Computed values

When the band of the symmetric N-C stretch of CH3 bonded to N (mixed with the torsion of OH bonded to Si; Si-O stretch of OH bonded to Si; the lower in wavenumber of 2 such; one mode per cell) at the reacting site after the step O-H* + SiMe2(NMe2)2 → O-SiMe(NMe2)2* + CH4 on low-cristobalite SiO2(101) (single-silanol coverage: 4.9 nm⁻²) (1.6 nm² cell) is calculated with PBEsol (remark: the product may have lower forms), the avg. bond length (stretching bonds) is 1.466 angstrom. When the band of the O-H stretch of hydrogen-bonded OH bonded to two Hf (the higher in wavenumber of 2 such; one mode per cell) at the reacting site after the step O-H* + MoO2Cl2 → O-MoO2Cl* + HCl on amorphous HfO2 with 6.7 OH per nm² (1.2 nm² cell) is calculated with r²SCAN+rVV10 (remark: one small patch, and a learned potential made the glass; the product may have lower forms), the avg. bond length (stretching bonds) is 0.970 angstrom, the axial component of the bond's Cartesian interatomic force constant is 45.5 eV/Å² and the d(H···O) is 2.15 angstrom. When the band of the antisymmetric Si-N stretch of NH bonded to two Si (one mode per cell) at the reacting site before the step Mo(CO)6 → Mo(CO)5* + CO on β-Si3N4(0001) with 6.0 NH2 and 6.0 NH per nm² (1.5 nm² cell) is calculated with r²SCAN+rVV10, the avg. bond length (stretching bonds) is 1.709 angstrom and the axial component of the bond's Cartesian interatomic force constant is 20.4 eV/Å².